CuAu-I Ga0.5Al0.5As, rhodium-on-aluminum substitution, an ordered alloy | r2SCAN meta-GGA | r_min(Rh–As), charge state q = +2 2.37 angstrom | off-centre displacement of the Rh atom at charge +2 0.06 angstrom | r_min(Rh–As), charge state q = +1 2.39 angstrom | off-centre displacement of the Rh atom at charge +1 0.04 angstrom | r_min(Rh–As), charge state q = -1 2.43 angstrom | off-centre displacement of the Rh atom at charge -1 0.01 angstrom